Calculated properties

RbBaAs (P-62m, #189) / r²SCAN / lowest zone-center optical phonon frequency (negative if imaginary): -29.19 cm-1
CsGeO6Cl (P312, #149) / MACE-MPA-0 (machine-learned potential) / lowest zone-center optical phonon frequency (negative if imaginary): -92.02 cm-1
FeCu7 (I4/mmm) / PET-OMat-S (machine-learned potential) / lowest zone-center optical phonon frequency (negative if imaginary): 127.0 cm-1
SrSn2Se3 (Immm, #71) / PBEsol / lowest zone-center optical phonon frequency (negative if imaginary): 20.40 cm-1
Hf2Zr2O (P4/mmm, #123) / SevenNet-0 (machine-learned potential) / lowest zone-center optical phonon frequency (negative if imaginary): -40.69 cm-1
CdHgSeTe (R3m, #160) / Stillinger-Weber (force field) / lowest zone-center optical phonon frequency (negative if imaginary): 50.71 cm-1
AlB2-type chromium diboride (P6/mmm, #191), under biaxial strain of -1.5% in the (0001) plane / r²SCAN (remark: doubtful) / lowest zone-center optical phonon frequency (negative if imaginary): 437.6 cm-1
Nb2VW3 (P4/mmm, #123) / MACE-MPA-0 (machine-learned potential) / lowest zone-center optical phonon frequency (negative if imaginary): 74.57 cm-1